Simulation summary

When ordered CdTe0.75Se0.25 (P-43m) is calculated with GGA-PBEsol, the isotropic aggregate V_S is 1.573 km/s and the Θ_D (elastic) is 164.8 K. When sodium tetrafluoroaluminate (Cmcm) is calculated with PBEsol+D3 (remark: doubtful: it includes the strain energy of another functional's geometry), the formation energy is -3.35 eV/atom.